DFT results

According to LAK with a full core hole on r2SCAN geometries, an O atom (of a hydroxyl; neighbours Zn at 2.08 Å (which has 4 O), Ga at 2.13 Å (5 O), In at 2.18 Å (5 O); H at 0.974 Å; 0.97 Å from the defect) at interstitial H (charge +1; as a hydroxyl; nearest metals Zn at 2.5 Å, Ga at 2.5 Å, In at 2.6 Å, In at 3.4 Å and In at 3.4 Å) in amorphous form of InGaZnO4 (1 eV broadening applied, energy calibrant: measured ZnO peak) (remark: not checked against measurements; a learned potential made the glass) has an O K-edge XAS peak cross-section (1st of 2 peaks) of 1.52 Mb and a σ_peak (O K-edge, 2nd of 2 peaks) of 0.93 Mb.